Simulation summary

Calculations on TiI4 adsorbed on a full inhibitor layer of (dimethylamino)trimethylsilane (bound by SiMe3(NMe2) + H* → SiC3H9* + C2H7N; 2.8 per nm²) on amorphous SiO2 with 4.1 OH per nm² (1.45 nm² cell) with transition-state theory on HSE06-D3(BJ)//r2SCAN+rVV10 (remark: not checked against measurements; one patch of a glass that a learned potential made; the slab has a lower form; with estimated vibrations) yield a log10 of the rate constant of molecular desorption in s⁻¹ (250 °C) of 12.0.
Calculations on the reaction [C2H5O]* + Mo(CO)6 → [C2H5O]Mo(CO)5* + CO at a full inhibitor layer of ethanol (bound by EtOH → C2H5O* + ½ H2; 6.7 per nm²) on bare TiN(100) (1.78 nm² cell) with r2SCAN+rVV10 (remark: not checked against measurements; from a constrained structure, not a true saddle; its electronic state is in doubt) yield an activation barrier (from the adsorbed state) of 4.12 eV.
Calculations on the reaction [C3H4F3S]* + HfCl4 → Cl* + [C3H4F3S]HfCl3 at a full inhibitor layer of CF3C2H4SH (bound by CF3C2H4SH + OH* → C3H4SF3* + H2O; 3.3 per nm²), less one molecule per cell, on a-HfO2 (6.7 OH/nm²) (surface cell area 1.19 nm², p = 10 Pa) with transition-state theory on optB88-vdW//r2SCAN+rVV10 (remark: not checked against measurements; from a constrained structure, not a true saddle; one patch of a glass that a learned potential made; the constraint may raise the top; the products lie above the transition state; with estimated vibrations) yield a log10 of the rate constant of the reaction from the adsorbed state in s⁻¹ (250 °C) of -2.5.
Calculations on the reaction SiH2(NEt2)2 → SiH(NEt2)2* + H* (SiH2(NEt2)2 = bis(diethylamino)silane) at a full inhibitor layer of butanethiol (bound by BuSH → C4H9S* + ½ H2; 5.7 per nm²) on Ru(0001) (clean surface) (surface cell area 1.57 nm², p = 10 Pa) with transition-state theory on rev-vdW-DF2//r2SCAN+rVV10 (remark: not checked against measurements; a surface atom is drawn up, over an unknown barrier; from a constrained structure, not a true saddle; the inhibitors move aside, over an unknown barrier; with estimated vibrations) yield a log10 of the rate constant of the reaction from the adsorbed state in s⁻¹ (250 °C) of -47.6.
With transition-state theory on optB88-vdW//r2SCAN+rVV10, we obtain for the reaction O-H* + MoO2Cl2 → O-MoO2Cl* + HCl at a full inhibitor layer of butylsilane (bound by SiH3(nBu) + H* → SiC4H11* + H2; 2.7 per nm²) on a-Al2O3 (7.2 OH/nm²) (surface cell area 1.11 nm², p = 10 Pa) (remark: not checked against measurements; one patch of a glass that a learned potential made; the slab has a lower form; with estimated vibrations) a Arrhenius activation energy of the reaction from the adsorbed state (400 °C) of 0.39 eV, a log10 of the rate constant of the reaction from the adsorbed state in s⁻¹ (400 °C) of 10.3, a log10 of the reverse rate constant in s⁻¹ (400 °C) of 10.3, a Arrhenius activation energy of desorption of the gaseous product (400 °C) of 0.43 eV, a log10 of the rate constant of desorption of the gaseous product in s⁻¹ (400 °C) of 12.7 and a log10 of the reaction probability per collision (400 °C) of -1.7.
Calculations on RuO4 adsorbed on a full inhibitor layer of octylphosphonic acid (bound by OctPO3H2 → PC8H18O3* + ½ H2; 5.4 per nm²) on Cu(111) (clean surface) (surface cell area 1.48 nm², p = 10 Pa) with transition-state theory on r2SCAN+rVV10 (remark: not checked against measurements; with estimated vibrations) yield a log10 of the equilibrium fractional coverage by the intact molecule, ignoring reactions (250 °C) of -7.5.
With transition-state theory on r2SCAN+rVV10, we obtain for the reaction [C4H9S]* + MoCl5 → Cl* + [C4H9S]MoCl4 at a full inhibitor layer of butanethiol (bound by BuSH → C4H9S* + H*; 4.4 per nm²) on pristine NiSi(010) in the Pnma setting, where b is the smallest lattice parameter (surface cell area 1.13 nm², p = 10 Pa) (remark: not checked against measurements; each molecule is taken to wait as the bound ion; from a constrained structure, not a true saddle; other bonds change too; the products lie above the transition state; the slab has a lower form; with estimated vibrations) a log10 of the reverse rate constant in s⁻¹ (400 °C) of 4.3.
Calculations on the reaction [C2H5O]* + HfCl4 → Cl* + [C2H5O]HfCl3 at a full inhibitor layer of ethanol (bound by EtOH + OH* → C2H5O* + H2O; 3.4 per nm²) on amorphous MoO3, OH coverage 4.1 nm⁻² (native MoOx model) (surface cell area 1.46 nm², p = 10 Pa) with transition-state theory on HSE06-D3(BJ)//r2SCAN+rVV10 (remark: not checked against measurements; one patch of a glass that a learned potential made; with estimated vibrations) yield a Arrhenius activation energy of desorption of the gaseous product (250 °C) of 1.01 eV and a log10 of the rate constant of desorption of the gaseous product in s⁻¹ (250 °C) of 9.8.